## tetragonal intermetallic Ta2MoMn [P4/mmm], (110) surface plane, t_film = 4.4 Å
PBEsol+SOC results
remark: doubtful: it includes the strain energy of another functional's geometry
surface energy: 2.96 J m-2

## Mg2SiO4 [P-3m1], Ga substituting for Si, 1 in 6
r2SCAN results
a-axis lattice constant: 5.941 Å
lattice constant c: 4.829 Å
⟨d⟩ from the doped site to its 4 NNs: 1.848 Å
atomic volume change ΔΩ/Ω_0: 1.158 %

## trigonal cesium zinc indium chloride (CsZnInCl6) [P312]
BEEF-vdW results
remark: doubtful: it includes the strain energy of another functional's geometry
heat of formation: -1.45 eV/atom

## monoclinic Sr2AuAsO6 [C2/m]
vdW-DF3-opt1 results
calculated band-gap energy: 1.64 eV

## NiPt, (001) film, about 8 Å thick
PBEsol results
magnetic moment: 0.50 Bohr magnetons per atom

## trigonal intermetallic RhPd2In6 [P-3m1], (11-20) surface plane, t_film = 4.5 Å
PBEsol results
remark: doubtful
density of states N(E) averaged over approximately E_F ± 0.2 eV: 0.636 states/eV per atom

## hexagonal intermetallic Ir3Co [P-6m2], (11-20) surface plane, t_film = 4.0 Å
PBEsol+SOC results
remark: doubtful
electron work function: 5.02 eV

## orthorhombic intermetallic TiMo6 [Fmmm], (010) surface plane, t_film = 11.1 Å
r2SCAN results
electron work function: 4.58 eV

## monoclinic Y6AsSb5 [C2/m]
r2SCAN results
density of states N(E) averaged over approximately E_F ± 0.4 eV: 0.120 states/eV per atom

## orthorhombic intermetallic BaCa2Au2 [Cmc21], (110) surface plane, t_film = 8.3 Å
r2SCAN+SOC results
remark: doubtful: it includes the strain energy of another functional's geometry
surface energy: 0.67 J m-2

## hexagonal intermetallic Ni5Al [P-62m], (10-10) surface plane, t_film = 11.2 Å
LDA results
magnetic moment: 0.18 Bohr magnetons per atom

## brannerite UTi2O6, (110) surface plane, t_film = 10.3 Å
PBEsol results
magnetic moment: 0.22 Bohr magnetons per atom